MS1 predicts that the (11-20) facet of InSn3 (P-6m2) (9.9 Å thick layer) (remark: doubtful: it includes the strain energy of another functional's geometry) has a surface formation energy of 0.42 J/m2.

PBEsol predicts that La2Al4Sn3Si (Amm2) has an atomic volume of 23.1 Å^3/atom.